Computed values

| crystal | case | functional | remark | result |
|---|---|---|---|---|
| TiN (100), bare | RuO4 adsorbed on a full inhibitor layer of hexanethiol (bound by HexSH → C6H13S* + ½ H2; 5.6 per nm²), supercell area 1.78 nm², p_gas = 10 Pa | transition-state theory on rev-vdW-DF2//r2SCAN+rVV10 | not checked against measurements; with estimated vibrations | common logarithm of the fraction of sites occupied by the intact molecule at equilibrium at 250 °C, disregarding reactions -8.1 |
| bare Ru(0001) | HfCl4 adsorbed on a full inhibitor layer of octylphosphonic acid (bound by OctPO3H2 → PC8H18O3* + ½ H2; 5.7 per nm²), 1.57 nm² cell, gas at 10 Pa | transition-state theory on r2SCAN+rVV10 | not checked against measurements; with estimated vibrations | common logarithm of the fraction of sites occupied by the intact molecule at equilibrium at 250 °C, disregarding reactions -9.4 |
| Cu(111) (clean surface) | bis(diethylamino)silane adsorbed on a full inhibitor layer of butanethiol (bound by BuSH → C4H9S* + ½ H2; 6.1 per nm²), less one molecule per cell,, supercell area 1.48 nm², p_gas = 10 Pa | transition-state theory on rev-vdW-DF2//r2SCAN+rVV10 | not checked against measurements; with estimated vibrations | common logarithm of the fraction of sites occupied by the intact molecule at equilibrium at 250 °C, disregarding reactions -10.2 |
| bare W(110) | trichloro(cyclopentadienyl)hafnium adsorbed on a full inhibitor layer of butanethiol (bound by BuSH → C4H9S* + ½ H2; 6.1 per nm²), 1.48 nm² cell, gas at 10 Pa | transition-state theory on optB88-vdW//r2SCAN+rVV10 | not checked against measurements; with estimated vibrations | common logarithm of the fraction of sites occupied by the intact molecule at equilibrium at 250 °C, disregarding reactions -10.5 |
| amorphous SiO₂ with 4.1×10¹⁴ OH/cm² | HfCl4 adsorbed on a full inhibitor layer of (tert-butyl)(dimethylamino)dimethylsilane (bound by SiMe2(tBu)(NMe2) + H* → SiC6H15* + C2H7N; 2.1 per nm²), supercell area 1.45 nm², p_gas = 10 Pa | transition-state theory on ωB97M-V//r2SCAN+rVV10 | not checked against measurements; one patch of a glass that a learned potential made; the slab has a lower form; with estimated vibrations | common logarithm of the fraction of sites occupied by the intact molecule at equilibrium at 250 °C, disregarding reactions -4.3 |
| hydroxylated m-HfO₂(1̄11) (2.3 terminal OH/nm², 2.3 bridging OH/nm²) | bis(ethylcyclopentadienyl)ruthenium adsorbed on a full inhibitor layer of aniline (bound by aniline + OH* → C6H6N* + H2O; 4.6 per nm²), less one molecule per cell,, supercell area 1.31 nm², p_gas = 10 Pa | transition-state theory on ωB97M-V//r2SCAN+rVV10 | not checked against measurements; with estimated vibrations | common logarithm of the fraction of sites occupied by the intact molecule at equilibrium at 250 °C, disregarding reactions -6.1 |
| Si(100)(2×1) saturated with one NH₂/H pair per dimer (all NH₂ on one side of the row) | MoCl5 adsorbed on a full inhibitor layer of butanethiol (bound by BuSH + NH2* → C4H9S* + NH3; 3.4 per nm²), less one molecule per cell,, supercell area 1.18 nm², p_gas = 10 Pa | transition-state theory on HSE06-D3(BJ)//r2SCAN+rVV10 | not checked against measurements; with estimated vibrations | common logarithm of the fraction of sites occupied by the intact molecule at equilibrium at 400 °C, disregarding reactions -5.1 |